Computed values

| crystal | case | method | remark | log10 of the forward rate constant in s⁻¹ (200 °C) | log10 of the forward rate constant in s⁻¹ (300 °C) | log10 of the forward rate constant in s⁻¹ (400 °C) | log10 of the backward rate constant in s⁻¹ (300 °C, per site at unit coverages) |
|---|---|---|---|---|---|---|---|
| CHCHC(a) → CHC(a) + CH(a) on the molybdenum (321) surface | - | harmonic transition-state theory on r2SCAN+rVV10//rev-vdW-DF2 | the same calculation in rev-vdW-DF2 missed its lab check on barriers | 3.9 | 5.5 | 6.7 | 0.6 |
| the reaction Ru(cyclo[CH2CHCHCHCHCH])(cymene)* → Ru(cymene)* + cyclo[CH2CHCHCHCHCH]* on Ru(10-15) | cymene: p-cymene | harmonic transition-state theory on r2SCAN+rVV10//rev-vdW-DF2 | the same calculation in rev-vdW-DF2 missed its lab check on barriers | 8.2 | 9.0 | 9.6 | 2.5 |